crystal, space group, case, functional, remark, result, expt.
(10-10) Cu2InGaO4 surface, P-3m1, 13.6 Å slab, PBEsol, -, electron affinity 4.67 eV, -
(101) tetragonal Ba122 surface, -, 7.6 Å slab, PET-OMat-S (machine-learned potential), -, surface energy 0.75 J/m2, -
Ir3Pd, Pm-3m, -, PBE, -, energy of formation 0.18 eV/atom, -
Ga2SeS, R3m, "sheet, 3 layers", PBE0@PBE, doubtful, electron affinity 3.08 eV, -
Mg2ZnO3, Cmc21, -, MACE-MPA-0 (machine-learned potential), -, energy of formation -2.37 eV/atom, -
Y2TaNbO8, C2, "V(O)⁰ (site 1 of 4), 24 atoms per supercell", HSE06@PBE, -, calculated widest gap near the Fermi level 3.342 eV; calculated gap between filled and empty levels 1.976 eV, -
MoSTe, P63mc, -, PBE0@PBE, -, calculated widest gap near the Fermi level 1.422 eV; calculated gap between filled and empty levels 1.422 eV, -
(0001) beta-silicon nitride surface, P63/m, 4.4 Å slab, PBE, -, electron affinity 4.59 eV, Si3N4 (amorphous): electron affinity = 2.1 eV